| formula | symmetry | theory | shear modulus [GPa] | Young's modulus [GPa] |
|---|---|---|---|---|
| Na$_{2}$Cd$_{3}$SnO$_{6}$ | P3$_{1}$12 | r2SCAN meta-GGA | 53 | 137 |
| Co$_{3}$Cu$_{2}$Al$_{9}$ | P6$_{3}$/mmc | r2SCAN meta-GGA | 87 | 213 |
| ScSi | I4$_{1}$/amd | r2SCAN meta-GGA | 73 | 179 |
| Ba3LaZr2Ti2N8 | C2/m | r2SCAN+rVV10 | 43 | 115 |
| Ge$_{2}$TeI$_{2}$ | R-3m | r2SCAN meta-GGA | 10 | 26 |
| ZrI$_{2}$ | P6$_{3}$/mmc | r2SCAN meta-GGA | 14 | 35 |
| In2TiS5 | C2/m | r2SCAN+rVV10 | 24 | 61 |
| CsCl-type ZrZn | - | r2SCAN meta-GGA | 53 | 137 |
| cubic SrFeO$_{3}$ | - | r2SCAN meta-GGA | 105 | 257 |
| Ca$_{2}$AuBi | P2$_{1}$/m | r2SCAN meta-GGA | 27 | 66 |
| SrCu2O4 | Fmmm | r2SCAN+U | 33 | 87 |
| LiBO$_{2}$ | P2$_{1}$/c | r2SCAN meta-GGA | 37 | 92 |